First-principles data

Within r²SCAN, V_In in bixbyite In₂O₃ (most stable geometry for each charge state) (remark: the supercell may bias an open shell's anisotropy; not checked against measurements) is found to have a slope of the formation energy with tensile biaxial strain in the (001) plane (charge 0, minimum over orientations) of -58 meV/%, a slope of the formation energy with tensile biaxial strain in the (001) plane (charge 0, maximum over orientations) of 11 meV/%, a slope of the formation energy with tensile strain under uniaxial stress along [110] (charge 0, minimum over orientations) of -57 meV/% and a slope of the formation energy with tensile strain under uniaxial stress along [110] (charge 0, maximum over orientations) of 65 meV/%.

Within RPBE-D3//r2SCAN+rVV10, NMe3 adsorbed on bare α-Al2O3(0001) (coverage 0.73 × 10¹⁴ cm⁻², molecular state) is found to have an adsorption energy (negative if bound) of -2.08 eV.

Within PBE0-D3(BJ)//ωB97X-D3(BJ), the gas-phase dissociative electron attachment e⁻ + CHFClI → CHFCl⁻ + I (remark: not checked against measurements) is found to have a thermochemical threshold energy at 0 K of 1.10 eV.

Within ωB97M-V//PBE0-D3(BJ), the gas-phase reaction GaBr3 + HF → GaFBr2 + HBr is found to have a reaction enthalpy at 298 K of 39.8 kJ/mol, a Gibbs energy of reaction at 298 K and 1 bar of 35 kJ/mol, a Gibbs energy of reaction at 500 K and 1 bar of 32 kJ/mol and a Gibbs energy of reaction at 700 K and 1 bar of 28 kJ/mol.

Within ωB97M-V//ωB97X-D3(BJ), gaseous TiCl3(OtBu) (name: (tert-butoxo)trichlorotitanium) (remark: not checked against measurements) is found to have a vertical ionization energy of 10.93 eV, a vertical electron affinity of 1.61 eV, an adiabatic electron affinity of 2.38 eV and an anion vertical detachment energy of 2.97 eV.

Within LAK on r2SCAN geometries, As-doped Si₃Ge (P-4m2, 3.12% of Ge sites substituted, 3.8×10²⁰ cm⁻³) (ordered alloy, periodically repeated neutral dopants, lattice constants fixed at the undoped r2SCAN values, no SOC) (remark: not checked against measurements) is found to have a Fermi level above the conduction band edge (undoped host with as many electrons in rigid bands) of 0.268 eV and a density of states at the Fermi level (undoped host with as many electrons in rigid bands) of 3.2e+21 per eV per cm³.

a silicon dangling bond (three oxygen neighbors) with added chlorine near the interface between SiO₂ and the polar faces of 4H-SiC (4.6 Å into a-SiO₂ from interface 1, SiO₂/4H-SiC(0001) (Si face)) was studied in HSE (remark: one site in one model; the site was built around H, so may be tight; a lower structure may be missing; not checked against measurements), where its passivation reaction energy (negative if exothermic) exchanging atoms with Cl2 molecules (Fermi level at mid-gap of 4H-SiC) equals -2.84 eV and its passivation reaction energy (negative if exothermic) from HCl, releasing 1/2 H2 (Fermi level at mid-gap of 4H-SiC) equals -1.86 eV.

The Hᵢ–Si_C pair in 4H-SiC (4H polytype, charge 0, spin 1/2, on the hexagonal site of C, about Cs symmetry, nucleus: Si with 4 C at 1.87 to 1.89 Å, 6.48 Å from the atom with the most spin) was studied in PBEsol on HSE06 geometries (remark: this charge is never the stable one; the isotropic part lacks core polarization), where its isotropic ²⁹Si hyperfine coupling a equals -19.7 MHz and its axial ²⁹Si hyperfine coupling b (A∥ = a + 2b) equals -1.48 MHz.

an isolated neutral Y–In atom pair (lowest-lying state found, central collision (b = 0), energy in the centre-of-mass frame) was studied in scalar-relativistic LDA (remark: not checked against measurements), where its distance of closest approach (at 1 eV) equals 2.171 Å, its distance of closest approach (at 3 eV) equals 2.026 Å, its distance of closest approach (at 10 eV) equals 1.778 Å, its distance of closest approach (at 30 eV) equals 1.503 Å, its distance of closest approach (at 100 eV) equals 1.192 Å and its distance of closest approach (at 300 eV) equals 0.932 Å.

Within a collision-limit estimate on ωB97M-V//PBE0-D3(BJ), the gas-phase reaction CoCp(C2Me2)(CO) → CoCp(CO) + butyne (C2Me2: 2-butyne, butyne: 2-butyne) (remark: not checked against measurements; unsure, as CCSD(T) disagrees) is found to have a log10 of an upper bound on the high-pressure rate constant in s⁻¹ (200 °C) of 11.7 and a log10 of an upper bound on the high-pressure rate constant in s⁻¹ (300 °C) of 13.0.

Within rev-vdW-DF2, the band of the Si-Si stretch of SiH3 bonded to Si (one mode per cell) at the reacting site after the step Si2H6(g) → Si2H5* + H* (at neighbouring atoms of two dimers in one row (bare Si and bare Ge)) on bare silicon (001) surface with a 2×1 reconstruction (cell area 2.4 nm²) (remark: not checked against measurements; the product may have lower forms) is found to have an infrared intensity (per cell, field normal to the surface) of 0.9 km/mol.

Within ωB97M-V//r2SCAN+rVV10, the reaction Zn(NMe2)* + F* + HNMe2(g) → Zn(NMe2)2* + HF(g) at a top Zn atom (originally bonded to 5 F) on ZnF₂(110) (1.65 nm² surface cell) (remark: not checked against measurements; a state may be metastable) is found to have a reaction energy of the ligand's uptake of 1.01 eV.